| crystal | space group | system | theory | remark | density of states within about 0.4 eV of the Fermi level [states/eV per atom] |
|---|---|---|---|---|---|
| tetragonal TaTiBa₂O₆ | P4/mmm | - | DFT-PBEsol | - | 0.219 |
| rhombohedral Cu₄Pt | R3̄m | - | DFT-r2SCAN | - | 0.318 |
| tetragonal In₂NAs | P4̄m2 | neutral As vacancy (V_As), 32-atom cell | DFT-PBEsol | doubtful | 0.178 |
| Nb2WMoS8 | Pmm2 | - | DFT (LDA) | doubtful | 0.445 |